Computed values

According to rev-vdW-DF2, ordered Sn0.25Ge0.75S (Pm, No. 6) has a mean distance from the S site to its 3 nearest neighbours of 2.521 Å.
According to DFT-PBEsol, HfTi2VS8 (P2/m, No. 10) has a mean distance from the S site to its 3 nearest neighbours of 2.409 Å.